At the r²SCAN level, TiNbGe$_{4}$ in F222, no. 22 shows a B$_{0}$ of 136 GPa.